[harmonic transition-state theory on rev-vdW-DF2] SiHF* → SiF* + H* on the Si-terminated Mo₅Si₃(110) surface (remark: this method missed its lab check on barriers; the barrier may be too low, as DFT didn't follow the whole path): log10 k_fwd (s⁻¹) at 200 °C = 6.7, log10 k_fwd (s⁻¹) at 300 °C = 7.7, log10 k_fwd (s⁻¹) at 400 °C = 8.4, base-10 logarithm of the per-site reverse rate constant in s⁻¹ at 300 °C and unit coverages = 6.0